Calculated properties

DFT (r2SCAN) gives orthorhombic Tm6Ni2Pb (#71) (wavelength: 430, thickness: 10) a b* of 3, a C* of 3, an α_sol (flat surface) of 44 %, a T_vis (daylight, 10 nm thick film) of 27 %, a hyperbolic bandwidth of 0.00 eV and a reflectance contrast between polarisations at 430 nm of 8 points.

DFT (r2SCAN) gives hexagonal CuAs(20-21) surface (#194) a WF of 4.9 eV.

hybrid DFT (HSE06) gives monoclinic Ce3Th4O14 (#12) a calculated minimum direct band gap of 3.52 eV.

DFT (r2SCAN) predicts that orthorhombic SrPdAl4 (#51) has a net magnetic moment μ of 0.0 Bohr magnetons per atom.